r²SCAN+rVV10 gives tetragonal Hg4 In2 Mn1 Te8 in I-4m2 an elongation of the Wulff shape of 1, an equilibrium morphology flatness of 1.013, a Wulff area ratio A_{hkl}/A_total for the dominant form of 67 %, a weighted surface energy of the Wulff shape of 0.32 J/m², a formation energy of a 5 nm nanoparticle of -0.224 eV per atom and a sphericity of the Wulff shape of 0.90.

r2SCAN meta-GGA predicts that Cu2TiTe3 in C2/m has an elongation of the Wulff shape of 1.18, an equilibrium morphology flatness of 2.66, a Wulff area ratio A_{hkl}/A_total for the dominant form of 56 %, a weighted surface energy of the Wulff shape of 0.236 J/m², a formation energy of a 5 nm nanoparticle of -0.432 eV per atom and a sphericity of the Wulff shape of 0.71.

r2SCAN meta-GGA predicts that cubic Ba4 Li1 O12 Ta3 in Im-3m has an elongation of the Wulff shape of 1, an equilibrium morphology flatness of 1 and a sphericity of the Wulff shape of 0.96.

r²SCAN+rVV10 gives Li4Ce3Ge4 in Immm an elongation of the Wulff shape of 1.1, an equilibrium morphology flatness of 1.01, a Wulff area ratio A_{hkl}/A_total for the dominant form of 28 %, a weighted surface energy of the Wulff shape of 1.204 J/m², a formation energy of a 5 nm nanoparticle of -0.509 eV per atom and a sphericity of the Wulff shape of 0.95.